WC predicts that the (010) ZnGePAs surface (No. 9) (7.8 Å film) (remark: doubtful: it includes the strain energy of another functional's geometry) has a γ_surf of 0.76 J m-2. optPBE-vdW predicts that the (100) BaTiO3 surface (No. 12) (12.9 Å film) (remark: doubtful: it includes the strain energy of another functional's geometry) has a γ_surf of 0.43 J m-2. r²SCAN+SOC predicts that the (001) WP4 surface (No. 15) (5.4 Å film) has a γ_surf of 1.09 J m-2. PET-MAD-S 1.6 (machine-learned potential) gives the (110) Pt5Ag surface (No. 123) (7.8 Å film) a γ_surf of 1.79 J m-2. r2SCAN predicts that the (110) chalcopyrite CuGaTe2 surface (4.2 Å film) (remark: doubtful: it includes the strain energy of another functional's geometry) has a γ_surf of 0.32 J m-2. PBEsol gives the (010) YCuO3 surface (No. 57) (6.1 Å film) a γ_surf of 1.12 J m-2. HSE06 gives the (0001) Sc3Rh2 surface (No. 164) (11.0 Å film) (remark: doubtful: it includes the strain energy of another functional's geometry) a γ_surf of 1.02 J m-2. SevenNet-l3i5 (machine-learned potential) gives the (100) MoCo3Ni4 surface (No. 139) (3.5 Å film) a γ_surf of 2.06 J m-2. MACE-MPA-0 (machine-learned potential) predicts that the (110) BaSrIn surface (No. 216) (8.6 Å film) has a γ_surf of 0.32 J m-2. rMS-RPBEl predicts that the (0001) surface of NbRu3 (P63/mmc) (8.7 Å film) (remark: doubtful: it includes the strain energy of another functional's geometry) has a γ_surf of 2.26 J m-2. PBEsol gives the (110) MgYPd2 surface (No. 123) (7.1 Å film) a γ_surf of 1.13 J m-2. PBEsol predicts that the (100) surface of Co2PtNi4 (Imm2) (6.3 Å film) has a γ_surf of 2.60 J m-2. r2SCAN predicts that the (11-20) surface of Be2HgZnTe4 (P3m1) (4.2 Å film) has a γ_surf of 0.15 J m-2. r2SCAN gives the (11-20) HgSbAs surface (No. 156) (21.8 Å film) a γ_surf of 0.20 J m-2. PBEsol+D3(BJ) gives the (100) surface of AlB5N6 (C2) (11.9 Å film) (remark: doubtful: it includes the strain energy of another functional's geometry) a γ_surf of 2.90 J m-2. LDA gives the (0001) Co3Al4 surface (No. 166) (6.4 Å film) (remark: doubtful: it includes the strain energy of another functional's geometry) a γ_surf of 2.06 J m-2.